Calculations on the recoil ejection of O from the surface of pristine IrO<sub>2</sub>(110) (outermost O atom with 2 O-Ir bonds to the surface, 5.914 eV recoil along the outward surface normal, 1.20 nm² cell, 0 K, single trajectory) with r²SCAN molecular dynamics yield an O restoring force (t = 6.71 fs) of 4.69 eV/Å, an O restoring force (t = 15.31 fs) of 3.00 eV/Å, an O restoring force (t = 27.45 fs) of 1.67 eV/Å, an O restoring force (t = 41.66 fs) of 0.78 eV/Å and an O restoring force (t = 65.66 fs) of 0.28 eV/Å.